First-principles data

Mn6ZnSnN2 [P4/mmm, #123], +2% uniaxial strain along [100]
functional: PBEsol
density of states within about 0.2 eV of the Fermi level: 0.777 states/eV per atom
spin polarisation near the Fermi level: -27.32 %
largest spin moment on one atom: 1.096 μB
energy relative to the unstrained cell: 5.184 meV/atom
uniaxial stress, positive in tension: 7.433 GPa

MgTaPtAu [P4mm, #99]
functional: r2SCAN+rVV10
density of states within about 0.2 eV of the Fermi level: 0.524 states/eV per atom
mean Fermi velocity: 5.650 10⁵ m/s

LuSnO [P4/nmm, #129], on the lattice of GdSnO
functional: optB86b-vdW+U
density of states within about 0.2 eV of the Fermi level: 0.195 states/eV per atom

RuPt [Pm-3m, #221], on the lattice of RuAl
functional: LDA
density of states within about 0.2 eV of the Fermi level: 1.137 states/eV per atom
mean Fermi velocity: 4.786 10⁵ m/s